Simulation summary

With HSE06 on r2SCAN+rVV10 geometries, we obtain for a vacuum-separated HfO2 (011) slab containing 6 cation planes and constructed from the non-centrosymmetric orthorhombic structure (space group Pca2_1) (P ∥ c, F⁻(ads) on the P+ face and substitutional F_O on the P− face, 1 of each per 37 Å² cell) (remark: not checked against measurements; the k-mesh can miss a band edge) an ionisation energy of the positively polarised face of 8.98 eV, an E_vac − E_VBM at the negative polar surface of 6.89 eV, an electron affinity of the positive polar surface of 3.63 eV, an electron affinity E_vac − EC on the side with negative bound polarization charge of 1.54 eV and a calculated energy band gap (counting any surface states) of 5.3 eV.
Calculations on an M-phase (P21/c) ZrO2 (011) film with 8 layers of metal ions and vacuum on both sides (H2O uptake: 2 per 38 Å² per face) with one-shot HSE06 on r2SCAN+rVV10 orbitals and geometries (remark: not checked against measurements; sensitive to the arrangement of H; the k-mesh can miss a band edge) yield an energy from the valence band maximum to the vacuum level (average of both surfaces) of 7.50 eV, a mean electron affinity of the two faces of 2.04 eV and a calculated energy band gap (counting any surface states) of 5.5 eV.